According to LC-ωPBE-D3(BJ)/SMD//B3LYP-D4, the aqueous oxidation of the Ge-Si bond of Ge(OH)F2-SiH3 (a cluster model of SiGe) by peracetic acid (3 further explicit waters, etchant at 1 mol/L, multistep oxidation) (remark: this method missed its lab check; the change with temperature is unreliable; B3LYP-D4 and ωB97M-V disagree, so the saddle may be misplaced; ωB97M-V's barriers for Ge and SiGe are far above those from measured etch rates) has a lg(k/s⁻¹) per bond from Eyring theory at 80 °C and c(etchant) = 1 mol/L of 1.2.
According to PBE0-D3(BJ)/SMD//B3LYP-D4, Si-Si back-bond oxidation of edge SiHF-Si on an H-saturated Si10 cluster mimicking a (100) silicon face, by H2O2 and F⁻ in water (multi-step oxidation pathway, 3 extra explicit waters, 1 mol L⁻¹ pre-associated etchant) (remark: this method missed its lab check; the change with temperature is unreliable; B3LYP-D4 and ωB97M-V disagree, so the saddle may be misplaced) has a log10 of the Eyring rate constant per bond (s⁻¹) at 80 °C and 1 M preassociated etchant of 2.8.
At the DLPNO-CCSD(T)/CBS//B3LYP-D4 plus ωB97M-V/SMD solvation level, the aqueous oxidation of the Si-H bond of SiH3-H by H2O2 with NH3 (3 further explicit waters, etchant at 1 mol/L, its parts already together, multistep oxidation) (remark: this method missed its lab check; the change with temperature is unreliable) shows a log10 of the Eyring rate constant per bond (s⁻¹) at 80 °C and 1 M preassociated etchant of -4.0.
According to LC-ωPBE-D3(BJ)/SMD//B3LYP-D4, the aqueous cleavage of the Si-Si bond of SiH2(SiH3)-SiH3 (a cluster model of silicon) by OH⁻ (6 further explicit waters, etchant at 1 mol/L, associative path) (remark: this method missed its lab check; the change with temperature is unreliable) has a lg(k/s⁻¹) per bond from Eyring theory at 80 °C and c(etchant) = 1 mol/L of 0.7.
At the PBE0-D3(BJ)/SMD//B3LYP-D4 level, oxidation by aqueous ClO⁻ of the Si–H bond in silicon modeled as a Si(SiH3)F2–H cluster (stepwise oxidative pathway, 1 M etchant, 3 added explicit waters) (remark: this method missed its lab check; the change with temperature is unreliable; only the oxidant's O transfer was searched, and its Cl transfer may be much faster) shows a lg(k/s⁻¹) per bond from Eyring theory at 80 °C and c(etchant) = 1 mol/L of 5.5.
According to ωB97M-V/C-PCM//B3LYP-D4, the aqueous-phase water attack that breaks the Si-O bond of the Si oxynitride model cluster Si(OH)3-OSi(NH2)3 (associative pathway in pure water, 3 extra explicit H2O) (remark: this method missed its lab check; the change with temperature is unreliable) has a log10 of the Eyring rate constant per bond (s⁻¹) in pure water at 80 °C of -1.2 and a log10 of the Eyring rate constant per bond (s⁻¹) in pure water at 160 °C of -0.5.
According to PBE0-D3(BJ)/SMD//B3LYP-D4, SiH2(GeH3)–GeH3 + H2O (aqueous Si–Ge cleavage, SiGe cluster model) (no extra explicit waters, [etchant] = 1 mol/L, direct path with no adduct formed) (remark: this method missed its lab check; the change with temperature is unreliable; ωB97M-V's barriers for Ge and SiGe are far above those from measured etch rates) has a log10 of the Eyring rate constant per bond (s⁻¹) in pure water at 80 °C of -12.1 and a log10 of the Eyring rate constant per bond (s⁻¹) in pure water at 160 °C of -8.2.
At the DLPNO-CCSD(T)/CBS//B3LYP-D4 plus ωB97M-V/SMD solvation level, the aqueous cleavage of the Si-O bond of SiF3-OSi(OH)3 (a cluster model of SiO2) by water (1 further explicit water, in pure water, associative path) (remark: this method missed its lab check; the change with temperature is unreliable; the vibrations don't confirm a saddle) shows a log10 of the Eyring rate constant per bond (s⁻¹) in pure water at 80 °C of 2.2 and a log10 of the Eyring rate constant per bond (s⁻¹) in pure water at 160 °C of 2.6.
At the PBE0-D3(BJ)/SMD//B3LYP-D4 level, the aqueous Si(NH2)3-NHBH2 + HF reaction (Si–N cleavage, SiBN cluster model) (extra explicit waters: 3, etchant: 1 M, mechanism: associative) (remark: this method missed its lab check; the change with temperature is unreliable; probably overstates the barrier, as another protonated group would leave first; ωB97M-V's Si-N barriers are far below those from measured etch rates) shows a lg(k/s⁻¹) per bond from Eyring theory at 80 °C and c(etchant) = 1 mol/L of -0.6.
At the ωB97M-V/C-PCM//B3LYP-D4 level, Ge-N bond breaking at the oxidized surface of germanium nitride (modeled by the cluster GeF3-NH2) by an aqueous F⁻ etchant (extra explicit waters: 3, etchant: 1 M, mechanism: associative) (remark: this method missed its lab check; the change with temperature is unreliable) shows a lg(k/s⁻¹) per bond from Eyring theory at 80 °C and c(etchant) = 1 mol/L of 3.1.
At the ωB97M-V/C-PCM//B3LYP-D4 level, H3O⁺-assisted hydrolysis of Ge(OH)3–OGe(OH)3 (a cluster mimicking GeO2) at the Ge–O bond in water (extra explicit waters: 2, etchant: 1 M, mechanism: associative) (remark: this method missed its lab check; the change with temperature is unreliable; probably too high, as the hydronium must stay beside the bond) shows a lg(k/s⁻¹) per bond from Eyring theory at 80 °C and c(etchant) = 1 mol/L of 4.8 and a lg(k/s⁻¹) per bond from Eyring theory at 160 °C and c(etchant) = 1 mol/L of 4.5.
At the r²SCAN-D4/SMD//B3LYP-D4 level, the aqueous cleavage of the Zn-O bond of Zn(OH)(H2O)2-OIn(OH)2(H2O) (a cluster model of an oxide of In, Ga, Zn or Sn, such as IGZO or ITO) by HF with H3O⁺ (3 extra explicit H2O, [preassociated etchant] = 1 M, via initial coordination of the entering group to the metal) (remark: this method missed its lab check; the change with temperature is unreliable; the metal has fewer neighbors than in many solids, so may react far more easily than its film; the metal may hold too few waters; ωB97M-V's barriers on metals are below measured ones; forms with a further bridge, which can be much lower, were left out) shows a log10 of the Eyring rate constant per bond (s⁻¹) at 80 °C and 1 M preassociated etchant of 8.3.
According to PBE0-D3(BJ)/SMD//B3LYP-D4, the HF/H3O⁺ etching step that cleaves the Si-H bond of Si(OH)3-H in aqueous solution (microsolvated by 3 additional H2O, c(preassociated etchant) = 1 mol/L, associative path) (remark: this method missed its lab check; the change with temperature is unreliable) has a log10 of the Eyring rate constant per bond (s⁻¹) at 80 °C and 1 M preassociated etchant of 1.0.
At the PBE0-D3(BJ)/SMD//B3LYP-D4 level, Si-H bond scission in SiH(SiH3)2-H by OH⁻ and N(CH3)4⁺ in aqueous solution (model of silicon) (microsolvated by 3 additional H2O, c(preassociated etchant) = 1 mol/L, associative path) (remark: this method missed its lab check; rough, as its top isn't a saddle) shows a log10 of the Eyring rate constant per bond (s⁻¹) at 25 °C and 1 M preassociated etchant of 0.4.
At the LC-ωPBE-D3(BJ)/SMD//B3LYP-D4 level, oxidation of Si(SiH3)2F-H at its Si-H bond by CH3C(O)OOH with added HF in aqueous solution (cluster model of Si) (multi-step oxidation pathway, 3 extra explicit waters, 1 mol L⁻¹ pre-associated etchant) (remark: this method missed its lab check; the change with temperature is unreliable) shows a log10 of the Eyring rate constant per bond (s⁻¹) at 80 °C and 1 M preassociated etchant of -5.5.
At the PBE0-D3(BJ)/SMD//B3LYP-D4 level, the Si–Cl bond-breaking reaction of SiH(SiH3)2–Cl, a cluster model for Si following halogen-based etching, with HF2⁻(aq) (extra explicit waters: 3, etchant: 1 M, mechanism: associative) (remark: this method missed its lab check; the change with temperature is unreliable; rough, as its top isn't a saddle) shows a lg(k/s⁻¹) per bond from Eyring theory at 80 °C and c(etchant) = 1 mol/L of 6.7.
According to ωB97M-V/C-PCM//B3LYP-D4, the aqueous cleavage of the Si-O bond of Si(CH2OH)(OH)2-OSiH3 (a cluster model of a low-k film or a silane's monolayer) by acid hydrolysis with H3O⁺ (extra explicit waters: 3, etchant: 1 M, mechanism: associative) (remark: this method missed its lab check; the change with temperature is unreliable; probably too high, as the hydronium must stay beside the bond) has a lg(k/s⁻¹) per bond from Eyring theory at 80 °C and c(etchant) = 1 mol/L of 0.1 and a lg(k/s⁻¹) per bond from Eyring theory at 160 °C and c(etchant) = 1 mol/L of 0.5.
At the r²SCAN-D4/SMD//B3LYP-D4 level, the aqueous oxidation of the Ge-Si bond of Ge(SiH3)2(OH)-SiH3 (a cluster model of SiGe) by H2SO5 (3 further explicit waters, etchant at 1 mol/L, its parts already together, one-step oxidation) (remark: this method missed its lab check; the change with temperature is unreliable; ωB97M-V's barriers for Ge and SiGe are far above those from measured etch rates) shows a log10 of the Eyring rate constant per bond (s⁻¹) at 80 °C and 1 M preassociated etchant of 4.1 and a log10 of the Eyring rate constant per bond (s⁻¹) at 130 °C and 1 M preassociated etchant of 4.0.
According to r²SCAN-D4/SMD//B3LYP-D4, Si nitride Si-N scission by H3PO4 (Si(NH2)3-NH2 cluster, aqueous phase) (+1 explicit H2O, [etchant] = 1 M, associative route) (remark: this method missed its lab check; the change with temperature is unreliable; ωB97M-V's Si-N barriers are far below those from measured etch rates) has a lg(k/s⁻¹) per bond from Eyring theory at 80 °C and c(etchant) = 1 mol/L of 6.7 and a lg(k/s⁻¹) per bond from Eyring theory at 160 °C and c(etchant) = 1 mol/L of 8.3.
At the ωB97M-V/C-PCM//B3LYP-D4 level, the aqueous oxidation of the Ge-Si bond of GeH2(OH)-SiH3 (a cluster model of SiGe) by peracetic acid with HF (3 further explicit waters, etchant at 1 mol/L, its parts already together, multistep oxidation) (remark: this method missed its lab check; the change with temperature is unreliable; ωB97M-V's barriers for Ge and SiGe are far above those from measured etch rates) shows a log10 of the Eyring rate constant per bond (s⁻¹) at 80 °C and 1 M preassociated etchant of -3.1.
At the r²SCAN-D4/SMD//B3LYP-D4 level, the aqueous cleavage of the Si-Si bond of SiH(OSiH3)2-SiH3 (a cluster model of silicon's native oxide) by HF with H3O⁺ (microsolvated by 3 additional H2O, c(preassociated etchant) = 1 mol/L, associative path) (remark: this method missed its lab check; the change with temperature is unreliable) shows a log10 of the Eyring rate constant per bond (s⁻¹) at 80 °C and 1 M preassociated etchant of -7.3.
According to PBE0-D3(BJ)/SMD//B3LYP-D4, the reaction of SiH3-SiH3 with H2O in water breaking the Si-Si bond (Si cluster model) (direct mechanism in pure water, no adduct, 2 extra explicit H2O) (remark: this method missed its lab check; the change with temperature is unreliable) has a log10 of the Eyring rate constant per bond (s⁻¹) in pure water at 80 °C of -9.3 and a log10 of the Eyring rate constant per bond (s⁻¹) in pure water at 160 °C of -6.6.
According to ωB97M-V/SMD//B3LYP-D4, NH3-mediated In–P bond hydrolysis in In(OH)2(H2O)–PH2 (InP cluster model) in water (3 additional explicit water molecules, 1 M etchant, hydrolysis) (remark: this method missed its lab check; the metal has fewer neighbors than in many solids, so may react far more easily than its film; the metal may hold too few waters; ωB97M-V's barriers on metals are below measured ones) has a lg(k/s⁻¹) per bond from Eyring theory at 25 °C and c(etchant) = 1 mol/L of -5.0.
According to DLPNO-CCSD(T)/CBS//B3LYP-D4 plus ωB97M-V/SMD solvation, Si-O bond cleavage in Si(OH)3-OH by HF2⁻ in aqueous solution (extra explicit waters: 4, etchant: 1 M, mechanism: associative) (remark: this method missed its lab check; the change with temperature is unreliable) has a lg(k/s⁻¹) per bond from Eyring theory at 80 °C and c(etchant) = 1 mol/L of 2.9.
According to r²SCAN-D4/SMD//B3LYP-D4, aqueous-phase acidic hydrolysis of the silicon–nitrogen bond by H3O⁺ in silicon nitride modeled as the SiF3-NHSi(OH)3 cluster (extra explicit waters: 3, etchant: 1 M, mechanism: associative) (remark: this method missed its lab check; the change with temperature is unreliable; ωB97M-V's Si-N barriers are far below those from measured etch rates) has a lg(k/s⁻¹) per bond from Eyring theory at 80 °C and c(etchant) = 1 mol/L of 3.6 and a lg(k/s⁻¹) per bond from Eyring theory at 160 °C and c(etchant) = 1 mol/L of 3.3.
At the LC-ωPBE-D3(BJ)/SMD//B3LYP-D4 level, silicon–carbon bond cleavage by H3PO4 under aqueous conditions for SiC or SiCO modeled as the cluster Si(OH)2F-CH2SiH3 (extra explicit waters: 3, etchant: 1 M, mechanism: associative) (remark: this method missed its lab check; the change with temperature is unreliable) shows a lg(k/s⁻¹) per bond from Eyring theory at 80 °C and c(etchant) = 1 mol/L of -12.4 and a lg(k/s⁻¹) per bond from Eyring theory at 160 °C and c(etchant) = 1 mol/L of -9.9.
At the ωB97M-V/C-PCM//B3LYP-D4 level, GeH2(SiH3)–OH + H2O (aqueous Ge–O cleavage, SiGe cluster model) (associative pathway in pure water, 3 extra explicit H2O) (remark: this method missed its lab check; the change with temperature is unreliable) shows a log10 of the Eyring rate constant per bond (s⁻¹) in pure water at 80 °C of -4.3 and a log10 of the Eyring rate constant per bond (s⁻¹) in pure water at 160 °C of -2.6.
At the LC-ωPBE-D3(BJ)/SMD//B3LYP-D4 level, aqueous-phase scission of the scandium–oxygen bond in ScF2(H2O)-OSc(OH)2(H2O) (a molecular model for Sc2O3) by the OH⁻ ion (3 additional explicit water molecules, 1 M etchant, hydrolysis) (remark: this method missed its lab check; the change with temperature is unreliable; the metal has fewer neighbors than in many solids, so may react far more easily than its film; the metal may hold too few waters; ωB97M-V's barriers on metals are below measured ones; forms with a further bridge, which can be much lower, were left out) shows a lg(k/s⁻¹) per bond from Eyring theory at 80 °C and c(etchant) = 1 mol/L of 7.4.
At the r²SCAN-D4/SMD//B3LYP-D4 level, Si-H oxidation of SiF3-H by ClO⁻(aq) (stepwise oxidative pathway, 1 M etchant, 3 added explicit waters) (remark: this method missed its lab check; the change with temperature is unreliable; only the oxidant's O transfer was searched, and its Cl transfer may be much faster) shows a lg(k/s⁻¹) per bond from Eyring theory at 80 °C and c(etchant) = 1 mol/L of 7.4.
According to r²SCAN-D4/SMD//B3LYP-D4, the aqueous cleavage of the Ga-O bond of GaCl2(H2O)-OGa(OH)2(H2O) (a cluster model of Ga2O3) by F⁻ (3 further explicit waters, etchant at 1 mol/L, a path on which the metal first binds the new group) (remark: this method missed its lab check; the change with temperature is unreliable; the metal has fewer neighbors than in many solids, so may react far more easily than its film; the metal may hold too few waters; ωB97M-V's barriers on metals are below measured ones; forms with a further bridge, which can be much lower, were left out) has a lg(k/s⁻¹) per bond from Eyring theory at 80 °C and c(etchant) = 1 mol/L of 9.1.
According to r²SCAN-D4/SMD//B3LYP-D4, the aqueous cleavage of the Ge-O bond of Ge(GeH3)2(OH)-OGeH3 (a cluster model of germanium's native oxide) by OH⁻ (3 further explicit waters, etchant at 1 mol/L, associative path) (remark: this method missed its lab check; the change with temperature is unreliable) has a lg(k/s⁻¹) per bond from Eyring theory at 80 °C and c(etchant) = 1 mol/L of 6.2.
At the ωB97M-V/C-PCM//B3LYP-D4 level, the aqueous oxidation of the Si-Sb bond of SiF3-SbH2 (a cluster model of antimony-doped silicon) by H2O2 (stepwise oxidative pathway, 1 M etchant, 3 added explicit waters) (remark: this method missed its lab check; the change with temperature is unreliable) shows a lg(k/s⁻¹) per bond from Eyring theory at 80 °C and c(etchant) = 1 mol/L of 2.3.